Computed values

Zr2NbB6 (space group P6/mmm), spin-orbit: if heavy by r2SCAN => resistivity at 300 K of a square wire 8 nm wide in r2SCAN, with any correction for spin-orbit coupling 19.7 μΩ cm
rhombohedral Sc$_2$Zr$_5$B$_{12}$N (space group R$\bar{3}$m), spin-orbit: if heavy by r2SCAN => resistivity at 300 K of a square wire 8 nm wide in r2SCAN, with any correction for spin-orbit coupling 37.3 μΩ cm